PET-MAD-S 1.6 (machine-learned potential) run on InGaAl8Sb10 in Cm finished: lowest zone-center optical phonon frequency (negative if imaginary) = 36.33 cm^-1
DFT-PBEsol run on cubic CaLiPb2 in F-43m finished: lowest zone-center optical phonon frequency (negative if imaginary) = 67.41 cm^-1
PET-MAD-S 1.6 (machine-learned potential) run on CsSnBrI2 perovskite in P4/mmm finished: lowest zone-center optical phonon frequency (negative if imaginary) = 10.89 cm^-1
DFT-PBE run on hexagonal CrSi2, under 1.5 GPa pressure finished: lowest zone-center optical phonon frequency (negative if imaginary) = 203.4 cm^-1
DFT-PBE run on LiNbO3 in R3m finished: lowest zone-center optical phonon frequency (negative if imaginary) = 153.0 cm^-1, average ε_∞ = 4.765, polarization-averaged long-wavelength refractive index = 2.183, double refraction (n_e − n_o) = -0.155 [observed: LiNbO3 (R3c): electronic permittivity = 4.5 (single crystal, at 1060 nm, square of refractive index at 1.06 um), size of the birefringence = 0.086 (single crystal, at 633 nm); LiNbO3 (trigonal, R3c): refractive index = 2.286 (at 633 nm)]
MACE-MPA-0 (machine-learned potential) run on tetragonal Co9NbTiV in P4mm finished: lowest zone-center optical phonon frequency (negative if imaginary) = 111.0 cm^-1
DFT-PBEsol run on orthorhombic BrCaCsI2 in Pmmm, +2% (001) biaxial strain finished: lowest zone-center optical phonon frequency (negative if imaginary) = 13.72 cm^-1, average ε_∞ = 3.465
MACE-MPA-0 (machine-learned potential) run on CeRhHg2In3 in P-4m2 finished: lowest zone-center optical phonon frequency (negative if imaginary) = 44.79 cm^-1
DFT-PBEsol run on antiperovskite CInY3, -1.2% (110) biaxial strain finished: lowest zone-center optical phonon frequency (negative if imaginary) = 97.05 cm^-1
PET-OMat-S (machine-learned potential) run on 4H-CSi, +0.5% (0001) biaxial strain finished: lowest zone-center optical phonon frequency (negative if imaginary) = 191.6 cm^-1
PET-OMat-S (machine-learned potential) run on CaCdCl4, 2D form finished: lowest zone-center optical phonon frequency (negative if imaginary) = 52.07 cm^-1
SevenNet-l3i5 (machine-learned potential) run on rhombohedral KNaNb2O6 in R3 finished: lowest zone-center optical phonon frequency (negative if imaginary) = 23.93 cm^-1
PET-OMAD-S+D3(BJ) (machine-learned potential) run on trigonal CdTe2Zn in P3m1 finished: lowest zone-center optical phonon frequency (negative if imaginary) = 31.14 cm^-1
DFT-PBE run on rhombohedral AlInO3 in R3m finished: lowest zone-center optical phonon frequency (negative if imaginary) = 176.8 cm^-1
DFT (LDA) run on orthorhombic SeTe2Zn3 in Imm2 finished: lowest zone-center optical phonon frequency (negative if imaginary) = 57.78 cm^-1
GFN1-xTB (tight binding) run on wurtzite BP in P63mc, at 7.5 GPa finished: lowest zone-center optical phonon frequency (negative if imaginary) = 187.4 cm^-1